* KAlTe2 (space group I4/mcm), (110) surface: r2SCAN+rVV10 (remark: about 2.3 eV more on a face of like energy) CBM depth below vacuum (semi-local functional) 1.18 eV, ionization potential (semilocal DFT) 3.27 eV
* Ga7Mg16BiAg8Te32(103) surface (space group #121): DFT (r2SCAN) surface formation energy 0.42 J m⁻²